## LaZn (space group Pm-3m, #221), under biaxial strain of -1.5% in the (110) plane
revPBE results
DOS within ~0.2 eV of EF: 1.026 states/eV per atom
⟨vF⟩: 4.104 10⁵ m/s
strain energy Es: 2.826 meV atom⁻¹
avg. in-plane stress (+ = tension): -1.365 GPa

## Zr2Ni (space group I4/mcm), at 1.5 GPa
LDA (VWN) results
DOS within ~0.2 eV of EF: 1.015 states/eV per atom

## alpha-NiS (space group P63/mmc)
DFT-r2SCAN results
DOS within ~0.2 eV of EF: 0.633 states/eV per atom
⟨vF⟩: 3.544 10⁵ m/s
intraband plasma frequency ωp (isotropic average): 4.473 eV
intraband plasma frequency ωp (E ∥ ab): 3.808 eV
ωp ∥ c: 5.570 eV
product of resistivity and electron mean free path, averaged over directions: 11.33 10⁻¹⁶ Ω m²

## alpha-Sn, under biaxial strain of +1.5% in the (110) plane
PW91 results
DOS within ~0.2 eV of EF: 0.098 states/eV per atom
strain energy Es: 3.535 meV atom⁻¹
avg. in-plane stress (+ = tension): 1.039 GPa

## BiIn2 (space group Fm-3m, #225), using the AuIn2 cell parameters
DFT-PBEsol results
remark: doubtful
DOS within ~0.2 eV of EF: 0.549 states/eV per atom

## B2 LuMg (space group Pm-3m, #221)
DFT (LDA) results
DOS within ~0.2 eV of EF: 1.166 states/eV per atom
⟨vF⟩: 3.452 10⁵ m/s

## fluorite-type PtSn2, -1.5% [111] uniaxial strain
DFT-PBE results
DOS within ~0.2 eV of EF: 0.344 states/eV per atom
⟨vF⟩: 8.773 10⁵ m/s

## Ga (space group Cmce, #64), +0.5% [100] uniaxial strain
DFT-PBEsol results
DOS within ~0.2 eV of EF: 0.223 states/eV per atom
⟨vF⟩: 7.890 10⁵ m/s
intraband plasma frequency ωp (isotropic average): 6.318 eV
product of resistivity and electron mean free path, averaged over directions: 15.08 10⁻¹⁶ Ω m²

## alpha-Pt2Si, P = 2 GPa
DFT-r2SCAN results
DOS within ~0.2 eV of EF: 0.236 states/eV per atom
⟨vF⟩: 11.14 10⁵ m/s
intraband plasma frequency ωp (isotropic average): 7.405 eV
intraband plasma frequency ωp (E ∥ ab): 6.181 eV
ωp ∥ c: 9.385 eV
product of resistivity and electron mean free path, averaged over directions: 10.91 10⁻¹⁶ Ω m²

## CuAl (space group P63/mmc), on the lattice of AgAl
DFT (LDA) results
DOS within ~0.2 eV of EF: 0.358 states/eV per atom
⟨vF⟩: 7.860 10⁵ m/s

## C3MoW2 (space group P-6m2, #187)
revPBE results
DOS within ~0.2 eV of EF: 0.175 states/eV per atom

## AlRuTi2 (space group P4/mmm, #123), using the Ti2RuCu cell parameters
DFT (LDA) results
DOS within ~0.2 eV of EF: 0.860 states/eV per atom
⟨vF⟩: 2.437 10⁵ m/s

## AlC2Sc2 (space group I4/mmm, #139)
DFT-r2SCAN results
DOS within ~0.2 eV of EF: 0.510 states/eV per atom
intraband plasma frequency ωp (isotropic average): 4.449 eV
intraband plasma frequency ωp (E ∥ ab): 4.536 eV
ωp ∥ c: 4.271 eV
product of resistivity and electron mean free path, averaged over directions: 11.63 10⁻¹⁶ Ω m²
basal-plane ρλ: 12.31 10⁻¹⁶ Ω m²

## C2GeMo (space group R3m, #160)
DFT-r2SCAN results
DOS within ~0.2 eV of EF: 0.356 states/eV per atom
⟨vF⟩: 3.258 10⁵ m/s
intraband plasma frequency ωp (isotropic average): 3.001 eV
intraband plasma frequency ωp (E ∥ ab): 3.476 eV
ωp ∥ c: 1.687 eV
product of resistivity and electron mean free path, averaged over directions: 21.61 10⁻¹⁶ Ω m²

## L11 PtAg (space group R-3m)
r2SCAN+rVV10 results
DOS within ~0.2 eV of EF: 0.386 states/eV per atom
⟨vF⟩: 8.832 10⁵ m/s

## TiNiSb (space group F-43m)
optB88-vdW results
DOS within ~0.2 eV of EF: 1.265 states/eV per atom
⟨vF⟩: 2.218 10⁵ m/s

## CuLaSi (space group P63/mmc, #194)
DFT-PBE results
remark: doubtful
DOS within ~0.2 eV of EF: 0.449 states/eV per atom

## CsCl-type MgPd
DFT-r2SCAN results
DOS within ~0.2 eV of EF: 0.427 states/eV per atom
⟨vF⟩: 8.364 10⁵ m/s
intraband plasma frequency ωp (isotropic average): 7.850 eV
product of resistivity and electron mean free path, averaged over directions: 8.020 10⁻¹⁶ Ω m²

## B2 AlCo, P = 12 GPa
AM05 results
DOS within ~0.2 eV of EF: 0.357 states/eV per atom
⟨vF⟩: 3.179 10⁵ m/s

## AlB2-type B2Zr
WC results
DOS within ~0.2 eV of EF: 0.104 states/eV per atom

## kotulskite (PdTe)
DFT-PBEsol results
DOS within ~0.2 eV of EF: 0.472 states/eV per atom
⟨vF⟩: 6.005 10⁵ m/s
intraband plasma frequency ωp (isotropic average): 5.929 eV
ωp ∥ c: 6.802 eV
product of resistivity and electron mean free path, averaged over directions: 9.485 10⁻¹⁶ Ω m²
basal-plane ρλ: 11.74 10⁻¹⁶ Ω m²

## beta1-AlCu3
DFT-PBEsol results
DOS within ~0.2 eV of EF: 0.266 states/eV per atom
⟨vF⟩: 11.76 10⁵ m/s
intraband plasma frequency ωp (isotropic average): 9.142 eV
product of resistivity and electron mean free path, averaged over directions: 7.054 10⁻¹⁶ Ω m²

## L12 Pt3Y
DFT-r2SCAN results
DOS within ~0.2 eV of EF: 0.669 states/eV per atom
⟨vF⟩: 4.237 10⁵ m/s
intraband plasma frequency ωp (isotropic average): 5.036 eV
product of resistivity and electron mean free path, averaged over directions: 10.96 10⁻¹⁶ Ω m²

## Sb2AlP3 (space group I-4m2)
DFT (LDA) results
DOS within ~0.2 eV of EF: 0.269 states/eV per atom